compound & symmetry & system & functional & result \\
\hline
Ti2AlC MAX phase & #194 & - & HISS & density of states within about 0.4 eV of the Fermi energy 0.256 states/eV per atom \\
monoclinic TaSn3S4Se4 & #10 & As_S (next to 2 Sn and 1 Ta), 1/8 substitution & r²SCAN+D3(BJ) & density of states within about 0.4 eV of the Fermi energy 0.134 states/eV per atom \\
Sc6CrTe2 & P-62m & I substituting for Te, 1 in 6 & r²SCAN+SOC & density of states within about 0.4 eV of the Fermi energy 0.742 states/eV per atom \\
hexagonal Nb5Si3 & - & vanadium incorporated on the Si sublattice, 1/12 substitution & HSE06 & density of states within about 0.4 eV of the Fermi energy 0.455 states/eV per atom \\
triclinic Hf3Ta2NbC6 & #2 & V_Ta×, calculated in a cell of 24 atoms & r²SCAN+D3(BJ)-ATM & density of states within about 0.4 eV of the Fermi energy 0.226 states/eV per atom \\
monoclinic SrAuSbSe3 & #11 & V_Au×, calculated in a cell of 24 atoms & HSE06 & density of states within about 0.4 eV of the Fermi energy 0.075 states/eV per atom \\
trigonal Hf4Bi2AsP & #164 & - & M11-L & density of states within about 0.4 eV of the Fermi energy 0.349 states/eV per atom \\
tetragonal La2Pd4Ge3As & #99 & V_Pd× (next to 2 As and 2 Ge), calculated in a cell of 30 atoms & PBEsol & density of states within about 0.4 eV of the Fermi energy 0.533 states/eV per atom \\
trigonal PdNiAuIn2 & #156 & - & BEEF-vdW & density of states within about 0.4 eV of the Fermi energy 0.455 states/eV per atom \\
RhNiP & P4/nmm & Al substituting for Ni, 1 in 8 & AM05 & density of states within about 0.4 eV of the Fermi energy 0.343 states/eV per atom \\
trigonal Zr8Ga4CN3 & #164 & V_Ga× (site 2 of 2), calculated in a cell of 48 atoms & PBEsol & density of states within about 0.4 eV of the Fermi energy 0.401 states/eV per atom \\
cubic Nb & #229 & La_Nb, 1/32 substitution & r²SCAN+SOC & density of states within about 0.4 eV of the Fermi energy 1.343 states/eV per atom \\
Sc4SnSbTe2 & P2/m & - & HSE06 & density of states within about 0.4 eV of the Fermi energy 0.279 states/eV per atom \\
orthorhombic La2Au3GaAl4 & #21 & - & r²SCAN+SOC & density of states within about 0.4 eV of the Fermi energy 0.416 states/eV per atom \\
Mg3Ru2Ga3 & P-62m & Pt substituting for Ru, 1 in 6 & HSE06 & density of states within about 0.4 eV of the Fermi energy 0.354 states/eV per atom \\
orthorhombic Ba2Nb13ZnO18 & #42 & - & HSE12s & density of states within about 0.4 eV of the Fermi energy 0.189 states/eV per atom \\
hexagonal ZnPbTi4N2 & #187 & Co_Ti (site 2 of 2), 1/16 substitution & r²SCAN+rVV10 & density of states within about 0.4 eV of the Fermi energy 0.553 states/eV per atom \\
triclinic AgSnF6 & #2 & V_Sn×, calculated in a cell of 32 atoms & HSE06 & density of states within about 0.4 eV of the Fermi energy 0.001 states/eV per atom \\
SnSi6C2Ge5 & P1 & Sb substituting for Ge (site 1 of 5), 1 in 10 & rev-vdW-DF2 & density of states within about 0.4 eV of the Fermi energy 0.139 states/eV per atom \\
orthorhombic UTcC2 & #62 & N_C (next to 2 Tc and 4 U), N doping level: 12.5% & LDA & density of states within about 0.4 eV of the Fermi energy 1.172 states/eV per atom \\
rhombohedral Hf2WTiC4 & #160 & Se_C (next to 3 Hf and 3 W), 1/16 substitution & mBEEF & density of states within about 0.4 eV of the Fermi energy 0.214 states/eV per atom \\
hexagonal Zr5Pb3 & #193 & - & BEEF-vdW & density of states within about 0.4 eV of the Fermi energy 0.739 states/eV per atom \\
rhombohedral ordered Sn0.1875Si0.3125Ge0.5 & #160 & Si_Ge× (site 7 of 8), calculated in a cell of 48 atoms & HSE06 & density of states within about 0.4 eV of the Fermi energy 0.023 states/eV per atom \\
orthorhombic CoNi3Cu3 & #44 & - & PBEsol & density of states within about 0.4 eV of the Fermi energy 1.140 states/eV per atom; degree of spin polarisation around EF -42.01 %; highest spin moment of any atom 1.626 Bohr magnetons \\
trigonal BaAuP & #164 & - & TM & density of states within about 0.4 eV of the Fermi energy 0.184 states/eV per atom \\
SrCu2O3 & Cmmm & Au substituting for Cu, 1 in 12 & PBEsol & density of states within about 0.4 eV of the Fermi energy 0.297 states/eV per atom \\
orthorhombic Ti6InBi & #38 & - & vdW-DF-cx & density of states within about 0.4 eV of the Fermi energy 1.311 states/eV per atom \\
cubic CsTe2O6 & #227 & Cs_i×, calculated in a cell of 36 atoms & HSE06 & density of states within about 0.4 eV of the Fermi energy 0.086 states/eV per atom \\
monoclinic WTi7Si5Ge3 & #6 & V_Si× (site 2 of 5), calculated in a cell of 32 atoms & HISS & density of states within about 0.4 eV of the Fermi energy 0.414 states/eV per atom \\
trigonal ZrTaNb4N6 & #156 & - & BEEF-vdW & density of states within about 0.4 eV of the Fermi energy 0.255 states/eV per atom \\
Cu2GeS3 & Imm2 & - & vdW-DF3-opt1 & density of states within about 0.4 eV of the Fermi energy 0.151 states/eV per atom \\
Ca2Au4InAl3 & P-4m2 & neutral Al vacancy (5-fold site), 30-atom cell & r2SCAN & density of states within about 0.4 eV of the Fermi energy 0.409 states/eV per atom \\